Calculated properties

InBi$_{5}$ (space group Cmmm, orthorhombic) by r2SCAN+rVV10 => field gradient Vzz (In) 8.13 ×10²¹ V/m², field gradient's asymmetry (In) 0.57, quadrupole coupling size (In) 152 MHz, highest NQR line (In) 24.6 MHz
Ta$_{2}$WRh (space group P4/mmm, tetragonal) by DFT (r2SCAN) => field gradient Vzz (Rh) 7.08 ×10²¹ V/m², field gradient's asymmetry (Rh) 0.00
Mg$_{2}$CoIrP$_{2}$ (space group Ibam, orthorhombic) by DFT (r2SCAN) => field gradient Vzz (Mg) -1.77 ×10²¹ V/m², field gradient's asymmetry (Mg) 0.12, quadrupole coupling size (Mg) 8.52 MHz, highest NQR line (Mg) 2.55 MHz, field gradient Vzz (Co) -1.83 ×10²¹ V/m², field gradient's asymmetry (Co) 0.11
Sc$_{3}$IrGa$_{3}$Sn$_{2}$ (space group P$\bar{6}$2m, hexagonal) by DFT (r2SCAN) => field gradient Vzz (Sc) -1.44 ×10²¹ V/m², field gradient's asymmetry (Sc) 0.68, quadrupole coupling size (Sc) 7.64 MHz, highest NQR line (Sc) 1.56 MHz, field gradient Vzz (Ga) -9.59 ×10²¹ V/m², field gradient's asymmetry (Ga) 0.13
NaAgZn2Cl6 (space group C2/c) by r2SCAN+rVV10 => field gradient Vzz (Na) -0.58 ×10²¹ V/m², field gradient's asymmetry (Na) 0.25, quadrupole coupling size (Na) 1.46 MHz, highest NQR line (Na) 0.737 MHz, field gradient Vzz (Ag) 1.41 ×10²¹ V/m², field gradient's asymmetry (Ag) 0.31
Ta$_{5}$Mn (space group C2/m, monoclinic) by DFT (r2SCAN) => field gradient Vzz (Mn) -2.33 ×10²¹ V/m², field gradient's asymmetry (Mn) 0.77, quadrupole coupling size (Mn) 18.6 MHz, highest NQR line (Mn) 5.12 MHz
Hf2ZrPt4Sb4 (space group I-42m) by DFT (r2SCAN) => field gradient Vzz (Hf) 1.14 ×10²¹ V/m², field gradient's asymmetry (Hf) 0.00, quadrupole coupling size (Hf) 92.7 MHz, highest NQR line (Hf) 19.9 MHz, field gradient Vzz (Zr) -2.51 ×10²¹ V/m², field gradient's asymmetry (Zr) 0.00
NbRh$_{2}$Au (space group P4/mmm, tetragonal) by DFT (r2SCAN) => field gradient Vzz (Nb) -1.23 ×10²¹ V/m², field gradient's asymmetry (Nb) 0.00, quadrupole coupling size (Nb) 9.52 MHz, highest NQR line (Nb) 1.59 MHz, field gradient Vzz (Rh) -5.29 ×10²¹ V/m², field gradient's asymmetry (Rh) 0.46